LDA predicts that PdTe5 (P2/m) has a calculated band gap of 0.00 eV.
LDA predicts that the (11-20) surface of Ag2Al7 (P-31m) (10.2 Å film) has a work function Φ of 4.34 eV.
PBEsol predicts that a sheet of SiSbSe3 has a valence band maximum below the vacuum level of 5.36 eV.
PBEsol+DMFT predicts that substitutional Mo on the Sb site (3-fold site) in Sb2AsS2 (C2/m, no. 12) (substituted fraction x = 1/12) has a largest paramagnetic-state d-shell local moment at long times of 2.702 Bohr magnetons and a largest equal-time local magnetic moment of any d shell of 2.991 Bohr magnetons.